{"compound": "neptunyl(VI) fluoride", "space_group": "#166", "system": "+1% uniaxial strain along [11-20]", "method": "rVV10+SOC", "maximum spin magnetic moment on a single atom [μ_B]": 0.847, "largest single-atom μ_orb (magnitude) [μ_B]": 0.574}
{"compound": "BaCrF6", "space_group": "Fm-3m", "method": "r²SCAN+SOC", "maximum spin magnetic moment on a single atom [μ_B]": 1.995, "largest single-atom μ_orb (magnitude) [μ_B]": 0.144}
{"compound": "Br1 Co1 La1 Nb2 O7", "space_group": "#123", "system": "+1.5% biaxial strain in the (001) plane", "method": "HSE06 hybrid DFT", "maximum spin magnetic moment on a single atom [μ_B]": 2.701}
{"compound": "WNi4Al", "space_group": "F-43m", "method": "DFT (PBEsol)", "remark": "doubtful", "maximum spin magnetic moment on a single atom [μ_B]": 0.118}
{"compound": "F6 K1 U1", "space_group": "#148", "method": "r2SCAN meta-GGA", "maximum spin magnetic moment on a single atom [μ_B]": 0.874}
{"compound": "Cr1 Fe1 O6 Sr4", "space_group": "#12", "system": "+1.6% uniaxial strain along [001]", "method": "vdW-DF2", "maximum spin magnetic moment on a single atom [μ_B]": 3.257}
{"compound": "ScV2O6", "space_group": "C2/m", "method": "r2SCAN meta-GGA", "maximum spin magnetic moment on a single atom [μ_B]": 0.531}
{"compound": "Cl1 Cs2 F5 Na1 V1", "space_group": "#107", "system": "spins alternating (001) planes", "method": "DFT (PBEsol)", "maximum spin magnetic moment on a single atom [μ_B]": 1.778, "energy difference E − EFM (reference initialized as FM) [meV per V atom]": -0.35}
{"compound": "Cl6 Na2 Os1", "space_group": "#148", "method": "HSE12s", "maximum spin magnetic moment on a single atom [μ_B]": 1.690}
{"compound": "Cs1 Gd1 O2", "space_group": "#194", "system": "+4.5% biaxial strain in the (0001) plane", "method": "DFT (PBEsol)", "maximum spin magnetic moment on a single atom [μ_B]": 6.772, "E_strain [meV atom⁻¹]": 45.31, "average in-plane stress (tensile positive) [GPa]": 8.286}
{"compound": "Ca1 Ga1 Ir1 O6 Sr1", "space_group": "#8", "system": "+2% uniaxial strain along [001]", "method": "DFT (PBEsol)", "maximum spin magnetic moment on a single atom [μ_B]": 0.908, "E_strain [meV atom⁻¹]": 2.845, "axial stress under uniaxial loading (tensile positive) [GPa]": 4.163}
{"compound": "AgNi2IO6", "space_group": "R3", "system": "+2% biaxial strain in the (0001) plane, other dimensions held", "method": "r2SCAN meta-GGA", "remark": "not the ground state", "maximum spin magnetic moment on a single atom [μ_B]": 1.705, "E_strain [meV atom⁻¹]": 9.835, "average in-plane stress (tensile positive) [GPa]": 6.551}
{"compound": "Cu1 Eu1 F1 S1", "space_group": "#129", "system": "+2% uniaxial strain along [001], other dimensions held", "method": "DFT-LDA", "maximum spin magnetic moment on a single atom [μ_B]": 6.744}
{"compound": "Br6 Cd1 Cr1 Tl1", "space_group": "#149", "method": "sX-LDA", "maximum spin magnetic moment on a single atom [μ_B]": 3.408}
{"compound": "Lu1 O1 P1 V1", "space_group": "#51", "method": "HSEsol", "maximum spin magnetic moment on a single atom [μ_B]": 2.112}
{"compound": "ScMnF5", "space_group": "C2/c", "method": "HSE06 hybrid DFT", "maximum spin magnetic moment on a single atom [μ_B]": 4.383}
{"compound": "O8 Sc1 Ta2 Ti1", "space_group": "#3", "method": "HSE06 hybrid DFT", "maximum spin magnetic moment on a single atom [μ_B]": 0.871}
{"compound": "Li2 Mn1 Se4 Si1", "space_group": "#121", "method": "AK13", "maximum spin magnetic moment on a single atom [μ_B]": 4.452}
{"compound": "Cr2 Hf1 N5 Ti2", "space_group": "#160", "system": "R3m order with 20% unlike pairs", "method": "HSEsol", "maximum spin magnetic moment on a single atom [μ_B]": 2.496}
{"compound": "weberite Na₂NiCrF₇", "system": "-1.5% biaxial strain in the (001) plane", "method": "r2SCAN meta-GGA", "maximum spin magnetic moment on a single atom [μ_B]": 2.879, "E_strain [meV atom⁻¹]": 3.045, "average in-plane stress (tensile positive) [GPa]": -2.272}
{"compound": "As1 Gd1 Hg1 O1", "space_group": "#129", "method": "r2SCAN meta-GGA", "maximum spin magnetic moment on a single atom [μ_B]": 6.751}
{"compound": "UNCl", "space_group": "P4/nmm", "system": "+2% uniaxial strain along [001]", "method": "LDA+U", "maximum spin magnetic moment on a single atom [μ_B]": 1.995}
{"compound": "Ba1 Ir1 O6 Pt1", "space_group": "#149", "system": "+0.5% biaxial strain in the (0001) plane", "method": "M06-SX", "maximum spin magnetic moment on a single atom [μ_B]": 1.607}
{"compound": "Cl5 Mo1 Na2 O1", "space_group": "#107", "method": "HSE06 hybrid DFT", "maximum spin magnetic moment on a single atom [μ_B]": 0.920}